Simulation summary

formula, system, method, remark, result
bare Ru(0001), "bis(cyclopentadienyl)dimethylhafnium adsorbed on a full inhibitor layer of butanal (bound by butanal → C4H7O* + ½ H2; 3.8 per nm²), less one molecule per cell,, 1.57 nm² cell", transition-state theory on optB88-vdW//r2SCAN+rVV10, "not checked against measurements; the inhibitors move aside, over an unknown barrier; with estimated vibrations", "molecular desorption activation energy from the local Arrhenius slope at 250 °C 0.96 eV; lg(k_des/s⁻¹), molecular desorption, T = 150 °C 6.4; lg(k_des/s⁻¹), molecular desorption, T = 250 °C 8.6; lg(k_des/s⁻¹), molecular desorption, T = 350 °C 10.0"
a-Al₂O₃ with a surface OH coverage of 7.2 per nm², "diethylzinc adsorbed on a full inhibitor layer of (dimethylamino)trimethylsilane (bound by SiMe3(NMe2) + H* → SiC3H9* + C2H7N; 2.7 per nm²), less one molecule per cell,, 1.11 nm² surface unit cell", transition-state theory on ωB97M-V//r2SCAN+rVV10, not checked against measurements; one patch of a glass that a learned potential made; the slab has a lower form; with estimated vibrations, "molecular desorption activation energy from the local Arrhenius slope at 250 °C 1.27 eV; lg(k_des/s⁻¹), molecular desorption, T = 150 °C 3.5; lg(k_des/s⁻¹), molecular desorption, T = 250 °C 6.4; lg(k_des/s⁻¹), molecular desorption, T = 350 °C 8.4"
bare TiN(100), "(ethylcyclopentadienyl)(pyrrolyl)ruthenium adsorbed on a full inhibitor layer of bis(dimethylamino)dimethylsilane (bound by SiMe2(NMe2)2 → SiC4H12N* + C2H6N*; 1.1 per nm²), less one molecule per cell,, 1.78 nm² cell", transition-state theory on optB88-vdW//r2SCAN+rVV10, not checked against measurements; with estimated vibrations, "molecular desorption activation energy from the local Arrhenius slope at 250 °C 2.74 eV; lg(k_des/s⁻¹), molecular desorption, T = 150 °C -14.7; lg(k_des/s⁻¹), molecular desorption, T = 250 °C -8.4; lg(k_des/s⁻¹), molecular desorption, T = 350 °C -4.2"
amorphous WO3 with 4.1 OH per nm² (a model of tungsten's native oxide), "H2O adsorbed on a full inhibitor layer of 3-hexyne (bound by hexyne + H* → C6H11*; 2.7 per nm²), 1.46 nm² cell", transition-state theory on rev-vdW-DF2//r2SCAN+rVV10, r2SCAN+rVV10 missed its lab check on layers' densities and losses; one patch of a glass that a learned potential made, "molecular desorption activation energy from the local Arrhenius slope at 250 °C 0.29 eV; lg(k_des/s⁻¹), molecular desorption, T = 150 °C 12.0; lg(k_des/s⁻¹), molecular desorption, T = 250 °C 12.7"
β-Si3N4(0001) with 6.0 Si-H and 6.0 NH per nm², "MoF6 adsorbed, 1.50 nm² cell", transition-state theory on rev-vdW-DF2//r2SCAN+rVV10, not checked against measurements; includes a rearrangement of the surface; the adsorbed molecule has a nearly broken bond, "molecular desorption activation energy from the local Arrhenius slope at 250 °C 1.00 eV; lg(k_des/s⁻¹), molecular desorption, T = 150 °C 3.6; lg(k_des/s⁻¹), molecular desorption, T = 250 °C 5.9; lg(k_des/s⁻¹), molecular desorption, T = 350 °C 7.5; lg(k_des/s⁻¹), molecular desorption, T = 450 °C 8.6"
a-HfO₂ with a surface OH coverage of 6.7 per nm², "1-octanethiol adsorbed, 2.39 nm² surface unit cell", transition-state theory on ωB97M-V//r2SCAN+rVV10, not checked against measurements; one patch of a glass that a learned potential made, "molecular desorption activation energy from the local Arrhenius slope at 250 °C 1.55 eV; lg(k_des/s⁻¹), molecular desorption, T = 150 °C 1.1; lg(k_des/s⁻¹), molecular desorption, T = 250 °C 4.6; lg(k_des/s⁻¹), molecular desorption, T = 350 °C 7.0; lg(k_des/s⁻¹), molecular desorption, T = 450 °C 8.7"
"Mo native oxide, modeled as a-MoO₃ with 4.1 OH/nm²", "bis(ethylcyclopentadienyl)ruthenium adsorbed on a full inhibitor layer of aniline (bound by aniline + OH* → C6H6N* + H2O; 2.7 per nm²), less one molecule per cell,, 1.46 nm² surface unit cell", transition-state theory on optB88-vdW//r2SCAN+rVV10, not checked against measurements; one patch of a glass that a learned potential made; with estimated vibrations, "molecular desorption activation energy from the local Arrhenius slope at 250 °C 1.14 eV; lg(k_des/s⁻¹), molecular desorption, T = 150 °C 4.7; lg(k_des/s⁻¹), molecular desorption, T = 250 °C 7.3; lg(k_des/s⁻¹), molecular desorption, T = 350 °C 9.0"
clean tungsten (110) surface, "H2O adsorbed on a full inhibitor layer of benzenethiol (bound by PhSH → C6H5S* + ½ H2; 2.0 per nm²), 1.48 nm² surface unit cell", transition-state theory on optB88-vdW//r2SCAN+rVV10, r2SCAN+rVV10 missed its lab check on layers' densities and losses, "molecular desorption activation energy from the local Arrhenius slope at 250 °C 0.20 eV; lg(k_des/s⁻¹), molecular desorption, T = 150 °C 12.1; lg(k_des/s⁻¹), molecular desorption, T = 250 °C 12.5; lg(k_des/s⁻¹), molecular desorption, T = 350 °C 12.8; lg(k_des/s⁻¹), molecular desorption, T = 450 °C 13.0"
"hydroxylated monoclinic ZrO2(-111), with 4.5 bridging OH per nm², carrying the product of Ru(acac)2(CO)2 → Ru(acac)(CO)2* + acac*", "H2 adsorbed, 1.33 nm² surface unit cell", transition-state theory on optB88-vdW//r2SCAN+rVV10, not checked against measurements; the precursor's own reaction is doubtful, "molecular desorption activation energy from the local Arrhenius slope at 250 °C 0.03 eV; lg(k_des/s⁻¹), molecular desorption, T = 150 °C 12.4; lg(k_des/s⁻¹), molecular desorption, T = 250 °C 12.4; lg(k_des/s⁻¹), molecular desorption, T = 350 °C 12.5; lg(k_des/s⁻¹), molecular desorption, T = 450 °C 12.5"
clean molybdenum (110) surface, "Mo(CO)6 adsorbed on a full inhibitor layer of diethyl sulfide (bound by Et2S → C2H5S* + C2H5*; 2.6 per nm²), less one molecule per cell,, 1.54 nm² surface unit cell", transition-state theory on rev-vdW-DF2//r2SCAN+rVV10, "not checked against measurements; the adsorbed molecule has taken so much charge that it has all but reacted; the inhibitors move aside, over an unknown barrier; the reference layer relaxed to a lower form; with estimated vibrations", "molecular desorption activation energy from the local Arrhenius slope at 250 °C 3.64 eV; lg(k_des/s⁻¹), molecular desorption, T = 150 °C -22.8; lg(k_des/s⁻¹), molecular desorption, T = 250 °C -14.5; lg(k_des/s⁻¹), molecular desorption, T = 350 °C -8.9"
bare Cu(111), "Mo(C6H6)2 adsorbed, 0.88 nm² cell", transition-state theory on r2SCAN+rVV10, a structure isn't fully relaxed, "molecular desorption activation energy from the local Arrhenius slope at 250 °C 0.98 eV; base-10 logarithm of the Arrhenius A factor for non-dissociative desorption in s⁻¹ at 250 °C 16.0; lg(k_des/s⁻¹), molecular desorption, T = 150 °C 4.3; lg(k_des/s⁻¹), molecular desorption, T = 250 °C 6.6; lg(k_des/s⁻¹), molecular desorption, T = 350 °C 8.1; lg(k_des/s⁻¹), molecular desorption, T = 450 °C 9.1"
bare c-TaN(100) (distorted), "tetraisopropoxohafnium adsorbed, 1.54 nm² surface unit cell", transition-state theory on rev-vdW-DF2//r2SCAN+rVV10, not checked against measurements; a structure isn't fully relaxed; its electronic state is in doubt; the ideal slab's distortion is peculiar to this cell, "molecular desorption activation energy from the local Arrhenius slope at 250 °C 4.01 eV; lg(k_des/s⁻¹), molecular desorption, T = 150 °C -24.6; lg(k_des/s⁻¹), molecular desorption, T = 250 °C -15.4; lg(k_des/s⁻¹), molecular desorption, T = 350 °C -9.3; lg(k_des/s⁻¹), molecular desorption, T = 450 °C -4.8"